DFT results

1. reaction GeF$_{3}$I(g) + e⁻ → GeF$_{2}$I(g) + F⁻(g): ωB97M-V//ωB97X-D3(BJ) (remark: not checked against measurements) thermochemical threshold at 0 K 1.70 eV
2. the gas-phase dissociative electron attachment e⁻ + W(OH) → W + OH⁻: PBE0-D3(BJ)//ωB97X-D3(BJ) (remark: not checked against measurements; includes a large, rough spin-orbit shift; a ground state's spin is unsure) thermochemical threshold at 0 K 2.50 eV
3. dissociative electron ionisation of an isolated GeCl$_{3}$Br molecule into GeCl$_{2}$Br⁺, atomic chlorine and 2 outgoing electrons: CCSD(T)//ωB97X-D3(BJ) (remark: not checked against measurements) thermochemical threshold at 0 K 12.08 eV
4. fragmentation of a free GeH molecule into the Ge⁻ anion and atomic hydrogen upon electron capture: r2SCAN-D4//ωB97X-D3(BJ) (remark: not checked against measurements) thermochemical threshold at 0 K 1.37 eV
5. gas-phase dissociative electron attachment e⁻ + BCl2(NHMe) → BCl(NHMe)⁻ + Cl: B2GP-PLYP-D3(BJ)//ωB97X-D3(BJ) (remark: not checked against measurements) thermochemical threshold at 0 K 4.53 eV
6. gas-phase ion-pair formation e⁻ + ZnH(OiPr) → ZnH⁻ + OiPr⁺ (rearranged) + e⁻: r2SCAN-D4//ωB97X-D3(BJ) (remark: not checked against measurements) thermochemical threshold at 0 K 8.57 eV
7. gas-phase dissociative electron attachment e⁻ + SnMe2(vinyl) → SnMe(vinyl)⁻ + CH3: ωB97M-V//ωB97X-D3(BJ) (remark: not checked against measurements) thermochemical threshold at 0 K 0.73 eV
8. dissociative attachment process e + MoH$_{2}$F → H + MoHF⁻ in the gas phase: B2GP-PLYP-D3(BJ)//ωB97X-D3(BJ) (remark: not checked against measurements) thermochemical threshold at 0 K 1.28 eV
9. NCO⁻ + VCl$_{3}$ fragmentation channel in DEA to gaseous VCl$_{3}$(NCO): PBE0-D3(BJ)//ωB97X-D3(BJ) (remark: not checked against measurements) thermochemical threshold at 0 K -0.20 eV
10. the gas-phase dissociative electron attachment e⁻ + Al(SiMe3)Cl2 → AlCl2 + SiMe3⁻: r2SCAN-D4//ωB97X-D3(BJ) (remark: not checked against measurements) thermochemical threshold at 0 K 2.16 eV
11. the gas-phase dissociative electron attachment e⁻ + Ta(NEt)H3 → TaH3 + NEt⁻: CCSD(T)//ωB97X-D3(BJ) (remark: not checked against measurements; spin-contaminated) thermochemical threshold at 0 K 6.53 eV
12. gas-phase DEA channel AsCl$_{2}$(NCO) + e⁻ → AsCl$_{2}$⁻ + NCO: PBE0-D3(BJ)//ωB97X-D3(BJ) (remark: not checked against measurements; a ground state's spin is unsure) thermochemical threshold at 0 K 1.56 eV
13. gas-phase dissociative electron attachment e⁻ + Al(iPr)Cl → AlCl⁻ + iPr: B2GP-PLYP-D3(BJ)//ωB97X-D3(BJ) (remark: not checked against measurements) thermochemical threshold at 0 K 0.97 eV
14. gas-phase dissociative electron attachment e⁻ + Rh(acac)(cod) → Rh(acac)⁻ + cod, acac: acetylacetonato, cod: 1,5-cyclooctadiene: ωB97M-V//ωB97X-D3(BJ) (remark: not checked against measurements; a ground state's spin is unsure; spin-contaminated) thermochemical threshold at 0 K 3.03 eV
15. gas-phase dissociative ionization e⁻ + ZrCl(OMe) → ZrCl⁺ + OCH3 + 2 e⁻: PBE0-D3(BJ)//ωB97X-D3(BJ) (remark: not checked against measurements; a ground state's spin is unsure) thermochemical threshold at 0 K 11.64 eV
16. dissociative attachment process e + WFCl$_{4}$ → Cl + WFCl$_{3}$⁻ in the gas phase: PBE0-D3(BJ)//ωB97X-D3(BJ) (remark: not checked against measurements) thermochemical threshold at 0 K 0.89 eV
17. dissociative attachment process e + SbO$_{2}$ → O + SbO⁻ in the gas phase: ωB97M-V//ωB97X-D3(BJ) (remark: not checked against measurements) thermochemical threshold at 0 K 1.50 eV
18. ionizing electron–molecule collision e + Si(NSi$_{2}$H$_{6}$) → NSi$_{2}$H$_{6}$ + Si⁺ + 2e in the gas phase: B2GP-PLYP-D3(BJ)//ωB97X-D3(BJ) (remark: not checked against measurements) thermochemical threshold at 0 K 12.58 eV
19. the gas-phase dissociative electron attachment e⁻ + WClBr → WCl⁻ + Br: r2SCAN-D4//ωB97X-D3(BJ) (remark: not checked against measurements; includes a large, rough spin-orbit shift; a ground state's spin is unsure) thermochemical threshold at 0 K 2.67 eV
20. dissociative attachment process e + CH$_{3}$Br → Br + CH$_{3}$⁻ in the gas phase: PBE0-D3(BJ)//ωB97X-D3(BJ) (remark: not checked against measurements) thermochemical threshold at 0 K 3.02 eV
21. gas-phase dissociative ionization e⁻ + AlMe(CF3) → Al(CF3)⁺ + CH3 + 2 e⁻: PBE0-D3(BJ)//ωB97X-D3(BJ) (remark: not checked against measurements) thermochemical threshold at 0 K 10.43 eV
22. dissociative attachment process e + RuO$_{2}$H → O + Ru(O)H⁻ in the gas phase: B2GP-PLYP-D3(BJ)//ωB97X-D3(BJ) (remark: not checked against measurements; a ground state's spin is unsure; spin-contaminated) thermochemical threshold at 0 K 4.36 eV
23. gas-phase ion-pair formation e⁻ + Ir(allyl)(CO)2 → Ir(CO)2⁻ + allyl⁺ + e⁻: r2SCAN-D4//ωB97X-D3(BJ) (remark: not checked against measurements) thermochemical threshold at 0 K 9.46 eV
24. the gas-phase dissociative electron attachment e⁻ + AlCl3(C2H4) → AlCl2(C2H4)⁻ + Cl: PBE0-D3(BJ)//ωB97X-D3(BJ) (remark: not checked against measurements) thermochemical threshold at 0 K 2.26 eV
25. gas-phase SiH$_{2}$⁺ production via e⁻ + SiH$_{2}$(SH) → SiH$_{2}$⁺ + SH + 2e⁻: B2GP-PLYP-D3(BJ)//ωB97X-D3(BJ) (remark: not checked against measurements) thermochemical threshold at 0 K 11.78 eV
26. gas-phase dissociative ionization e⁻ + SiMe2(OMe)2 → SiMe2(OMe) + OCH3⁺ (rearranged) + 2 e⁻: r2SCAN-D4//ωB97X-D3(BJ) (remark: not checked against measurements) thermochemical threshold at 0 K 12.29 eV
27. reaction ReO$_{3}$Cl(g) + e⁻ → ReO$_{2}$Cl(g) + O⁻(g): ωB97M-V//ωB97X-D3(BJ) (remark: not checked against measurements) thermochemical threshold at 0 K 4.20 eV
28. gas-phase ion-pair formation e⁻ + SnMe2(iPr) → SnMe(iPr)⁺ + CH3⁻ + e⁻: ωB97M-V//ωB97X-D3(BJ) (remark: not checked against measurements) thermochemical threshold at 0 K 8.99 eV
29. reaction MoHF$_{4}$(g) + e⁻ → MoF$_{4}$(g) + H⁻(g): B2GP-PLYP-D3(BJ)//ωB97X-D3(BJ) (remark: not checked against measurements) thermochemical threshold at 0 K 1.19 eV
30. the gas-phase dissociative electron attachment e⁻ + SiMe3(vinyl) → SiMe2(vinyl) + CH3⁻: PBE0-D3(BJ)//ωB97X-D3(BJ) (remark: not checked against measurements) thermochemical threshold at 0 K 3.76 eV
31. the gas-phase dissociative ionization e⁻ + SiHMe(OEt)2 → SiMe(OEt)2⁺ + H + 2 e⁻: CCSD(T)//ωB97X-D3(BJ) (remark: not checked against measurements) thermochemical threshold at 0 K 9.83 eV
32. gas-phase DEA channel Pt(CO)$_{2}$(OH$_{2}$) + e⁻ → Pt(CO)$_{2}$⁻ + H$_{2}$O: CCSD(T)//ωB97X-D3(BJ) (remark: not checked against measurements) thermochemical threshold at 0 K -0.82 eV